Formula & Symmetry & observed & Functional & Result \\
\hline
K2UO2Se2 & C2/m & - & r2SCAN shifted to the HSE06 gap & long-wavelength index of refraction 2.17; high-frequency dielectric constant ε_∞ 4.72; refractive index at 589 nm 2.52; birefringence Δn at long wavelengths 0.465; Δn at 589 nm 0.957; threshold energy for direct absorption of 1 per micrometer 2.32 eV \\
Rb3K2AtO6 & C2/m & - & r2SCAN shifted to the HSE06 gap & long-wavelength index of refraction 1.77; high-frequency dielectric constant ε_∞ 3.12; refractive index at 589 nm 1.82; birefringence Δn at long wavelengths 0.017; Δn at 589 nm 0.022; threshold energy for direct absorption of 1 per micrometer 3.10 eV \\
sodium strontium indium fluoride (NaSrInF6) & P-31c & - & r2SCAN shifted to the HSE06 gap & long-wavelength index of refraction 1.41; high-frequency dielectric constant ε_∞ 1.98; refractive index at 589 nm 1.41; birefringence Δn at long wavelengths 0.008; Δn at 589 nm 0.009; Abbe no. 89 \\
yttrium manganese scandium sulfide (Y2MnScS6) & P21/c & - & r2SCAN shifted to the HSE06 gap & long-wavelength index of refraction 2.97; high-frequency dielectric constant ε_∞ 8.79; refractive index at 589 nm 3.00; birefringence Δn at long wavelengths 0.233; Δn at 589 nm 0.336; threshold energy for direct absorption of 1 per micrometer 1.05 eV \\
cesium plutonium chloride (Cs3PuCl7) & Cm & - & r2SCAN+rVV10 shifted to the HSE06 gap & long-wavelength index of refraction 1.71; high-frequency dielectric constant ε_∞ 2.92; refractive index at 589 nm 1.76; birefringence Δn at long wavelengths 0.041; Δn at 589 nm 0.060; threshold energy for direct absorption of 1 per micrometer 2.30 eV \\
xenotime-type LuPO4 & - & refractive index 1.675 (at 589 nm, in the basal plane) & r2SCAN shifted to the HSE06 gap & long-wavelength index of refraction 1.76; high-frequency dielectric constant ε_∞ 3.10; refractive index at 589 nm 1.78; birefringence Δn at long wavelengths 0.066; Δn at 589 nm 0.068; Abbe no. 75 \\
Dy2NpN4 & Pbam & - & r2SCAN shifted to the HSE06 gap & long-wavelength index of refraction 2.71; high-frequency dielectric constant ε_∞ 7.33; refractive index at 589 nm 2.87; birefringence Δn at long wavelengths 0.060; Δn at 589 nm 0.051; threshold energy for direct absorption of 1 per micrometer 2.88 eV \\
lithium calcium protactinium selenide (Li3Ca2PaSe6) & C2/m & - & r2SCAN shifted to the HSE06 gap & long-wavelength index of refraction 2.36; high-frequency dielectric constant ε_∞ 5.57; refractive index at 589 nm 2.52; birefringence Δn at long wavelengths 0.025; Δn at 589 nm 0.024; Abbe no. 9.9 \\
chromium vanadium oxide (CrVO3) & P1 & - & r2SCAN+U shifted to the HSE06 gap & long-wavelength index of refraction 2.35; high-frequency dielectric constant ε_∞ 5.53; refractive index at 589 nm 2.56; birefringence Δn at long wavelengths 0.056; Δn at 589 nm 0.214; threshold energy for direct absorption of 1 per micrometer 2.16 eV \\
sodium molybdenum oxide (Na2MoO4) & Fddd & Na2MoO4 (Fd-3m): refractive index 1.714 & r2SCAN shifted to the HSE06 gap & long-wavelength index of refraction 1.78; high-frequency dielectric constant ε_∞ 3.18; refractive index at 589 nm 1.82; birefringence Δn at long wavelengths 0.069; Δn at 589 nm 0.074; Abbe no. 33 \\
potassium lanthanum oxide (K3LaO3) & Imma & - & r2SCAN shifted to the HSE06 gap & long-wavelength index of refraction 1.74; high-frequency dielectric constant ε_∞ 3.04; refractive index at 589 nm 1.80; birefringence Δn at long wavelengths 0.068; Δn at 589 nm 0.082; threshold energy for direct absorption of 1 per micrometer 3.08 eV \\
Rb3At2Br & Immm & - & r2SCAN+rVV10 shifted to the HSE06 gap & long-wavelength index of refraction 1.73; high-frequency dielectric constant ε_∞ 3.01; refractive index at 589 nm 1.78; birefringence Δn at long wavelengths 0.004; Δn at 589 nm 0.004; Abbe no. 23 \\
CsSr4(BO3)3 & Ama2 & - & r2SCAN shifted to the HSE06 gap & long-wavelength index of refraction 1.73; high-frequency dielectric constant ε_∞ 2.99; refractive index at 589 nm 1.75; birefringence Δn at long wavelengths 0.021; Δn at 589 nm 0.022; Abbe no. 61 \\
sodium lithium iron chloride (NaLiFe2Cl8) & I-4m2 & - & r2SCAN+U+rVV10 shifted to the HSE06 gap & long-wavelength index of refraction 1.79; high-frequency dielectric constant ε_∞ 3.19; refractive index at 589 nm 1.86; birefringence Δn at long wavelengths 0.069; Δn at 589 nm 0.083; Abbe no. 13 \\
C5H10CuO6 & P21 & - & r2SCAN+rVV10 shifted to the HSE06 gap & long-wavelength index of refraction 1.60; high-frequency dielectric constant ε_∞ 2.56; refractive index at 589 nm 1.61; birefringence Δn at long wavelengths 0.089; Δn at 589 nm 0.092; Abbe no. 55 \\
potassium manganese hydride (K3MnH5) & I4/mcm & - & r2SCAN shifted to the HSE06 gap & long-wavelength index of refraction 1.65; high-frequency dielectric constant ε_∞ 2.73; refractive index at 589 nm 1.70; birefringence Δn at long wavelengths 0.005; Δn at 589 nm 0.001; Abbe no. 20 \\